DFT results

HSEsol gives cubic silver hexafluoroantimonate (AgSbF6) [Fm-3m, cubic] a theoretical energy gap of 3.3 eV. WC gives tetragonal Pt3Ag5 [P4/mmm, tetragonal] (remark: doubtful) a DOS near E_F (about ±0.2 eV) of 0.741 states/eV per atom.